Simulation summary

Crystal & Symmetry & System & Method & E$_{f}$(V_O) at the surface [eV] \\
\hline
monoclinic KBa$_{3}$BiZn$_{2}$Ge$_{3}$O$_{14}$ & P2$_{1}$, no. 4 & element: O & r2SCAN & -0.91 \\
monoclinic CuVO$_{4}$ & C2/c, no. 15 & element: O & r2SCAN+U & 0.79 \\